SnPtS2Se2 (C2/m), -0.8% uniaxial strain along [001]
functional: PBE0
computed band gap: 1.72 eV

Ti2AuC MAX phase
functional: DFT (PBEsol)
formation energy: -0.72 eV/atom

Au4Cu (I4/mmm)
functional: r2SCAN+D4+SOC
computed band gap: 0.00 eV

Pb2GeSe2Te (P3m1)
functional: DFT (PBEsol)
remark: without LO-TO splitting
maximum zone-center phonon frequency (no LO-TO splitting): 162 cm⁻¹